{"formula": "hexagonal La2O3", "case": "zirconium on the lanthanum site paired with fluorine on the oxygen site, charge -1, spin 1/2, on the O site with 6 La at a mean 2.73 Å, about C1 symmetry, nucleus: La with 7 O at 2.31 to 2.74 Å, 3.85 Å from the atom with the most spin", "xc": "DD-PBE0 on HSE06 geometries", "remark": "the cell is far too small for this state; the isotropic part lacks core polarization", "isotropic HFCC for lanthanum-139 [MHz]": 22.9, "¹³⁹La dipolar hyperfine term A_dip (A∥ = A_iso + 2A_dip) [MHz]": -0.38}